DFT results

## 4H-SiC (P63mc) doped with boron to 3.0×10²¹ cm⁻³ (6.25% of the carbon sites), neutral dopant in a periodic supercell, quasi-cubic site with 4 Si neighbors, undoped r2SCAN lattice parameters, 3m site symmetry, without SOC
LAK on r²SCAN geometries results
remark: not checked against measurements; another form is close in energy, and other methods may prefer it; its carriers are neither clearly free nor bound; the valence band edge is ill-defined
theoretical mean height above the valence band edge of the minority-spin impurity band in the forbidden gap: 0.32 eV
theoretical lower edge of the minority-spin impurity band in the gap relative to the VBM: -0.25 eV
theoretical energy above Ev of the top of the minority-spin impurity band in the band gap: 0.91 eV
occupancy of the minority-spin in-gap impurity band: 41 %
degree of localisation on B of the minority-spin impurity band in the gap: 27 %
projection of the spin-down (minority) in-gap impurity band onto the atoms adjacent to B: 29 %

## Cd-doped GaN (P63mc, 2.78% of Ga sites substituted, 1.2×10²¹ cm⁻³), periodically repeated neutral dopants, lattice constants fixed at the undoped r2SCAN values, no SOC
TASK on r²SCAN geometries results
remark: not checked against measurements; its carriers are neither clearly free nor bound; the valence band edge is ill-defined
theoretical mean height above the valence band edge of the minority-spin impurity band in the forbidden gap: 0.17 eV
theoretical lower edge of the minority-spin impurity band in the gap relative to the VBM: 0.08 eV
theoretical energy above Ev of the top of the minority-spin impurity band in the band gap: 0.31 eV
occupancy of the minority-spin in-gap impurity band: 19 %
degree of localisation on Cd of the minority-spin impurity band in the gap: 11 %
projection of the spin-down (minority) in-gap impurity band onto the atoms adjacent to Cd: 41 %

## P6_3mc GaN with a substitutional Ge_N concentration of 9.2×10²⁰ cm⁻³ (2.08% of N sites), periodically repeated neutral dopants, lattice constants fixed at the undoped r2SCAN values, no SOC
DFT-r2SCAN results
remark: not checked against measurements; the valence band edge is ill-defined
theoretical mean height above the valence band edge of the minority-spin impurity band in the forbidden gap: 0.97 eV
theoretical lower edge of the minority-spin impurity band in the gap relative to the VBM: 0.75 eV
theoretical energy above Ev of the top of the minority-spin impurity band in the band gap: 1.13 eV
occupancy of the minority-spin in-gap impurity band: 67 %
degree of localisation on Ge of the minority-spin impurity band in the gap: 29 %
projection of the spin-down (minority) in-gap impurity band onto the atoms adjacent to Ge: 24 %

## N-doped diamond (Fd-3m) with [N] = 1.4×10²¹ cm⁻³ (0.781 at.% on C sites), periodic impurity array (q = 0), undoped r2SCAN latt. params., site sym. 3m, w/o SOC
HSE06 on r²SCAN geometries results
remark: not checked against measurements
theoretical mean height above the valence band edge of the minority-spin impurity band in the forbidden gap: 4.93 eV
theoretical lower edge of the minority-spin impurity band in the gap relative to the VBM: 4.65 eV
theoretical energy above Ev of the top of the minority-spin impurity band in the band gap: 5.21 eV
occupancy of the minority-spin in-gap impurity band: 0.0 %
degree of localisation on N of the minority-spin impurity band in the gap: 17 %
projection of the spin-down (minority) in-gap impurity band onto the atoms adjacent to N: 39 %

## N-doped diamond (Fd-3m) with [N] = 2.8×10²¹ cm⁻³ (1.56 at.% on C sites), periodic impurity array (q = 0), undoped r2SCAN latt. params., site sym. 3m, w/o SOC
HSE06 on r²SCAN geometries results
remark: not checked against measurements
theoretical mean height above the valence band edge of the minority-spin impurity band in the forbidden gap: 5.01 eV
theoretical lower edge of the minority-spin impurity band in the gap relative to the VBM: 4.44 eV
theoretical energy above Ev of the top of the minority-spin impurity band in the band gap: 5.29 eV
occupancy of the minority-spin in-gap impurity band: 0.0 %
degree of localisation on N of the minority-spin impurity band in the gap: 19 %
projection of the spin-down (minority) in-gap impurity band onto the atoms adjacent to N: 43 %